Computed values

When Mg4RhPdGe2 (P-6m2) is calculated with GGA-PBEsol, the volume is 17.3 Å³ per atom. When ordered Cd0.5Zn0.5Se0.875Te0.125 (P3m1, trigonal) is calculated with GGA-PBEsol, the volume is 25.8 Å³ per atom. We ran r²SCAN on Au3Ge (Pm-3m) and found that its volume is 17.8 Å³ per atom. We ran GGA-PBEsol on Ga2BN3 (Imm2, orthorhombic) and found that its volume is 9.3 Å³ per atom.